Computed values

Crystal  Case  Functional  Remark  ΔBE(Hf 4f7/2) vs. the substrate peak [eV]
hydroxylated m-HfO$_{2}$($\bar{1}$11) with terminal and bridging OH coverages of 2.3 and 2.3 nm⁻²  surface Hf atom (bonded to 6 O, and to N of the adsorbate; 1.8 Å below the adsorbate-free surface's top heavy atom) beside the adsorbed product of the step O-Hf(C5H5)(NMe2)2* + H2O → O-Hf(C5H5)(NMe2)(OH)* + HNMe2 (earlier: HfCp(NMe2)3 binds at O-H and loses NMe2 as HNMe2), at a coverage of 0.76/nm²  HSE06 ΔSCF on r2SCAN+rVV10 geometries  its lab check passed, but had no case like this; the product may have lower forms; less sure for a transition metal in a compound  0.05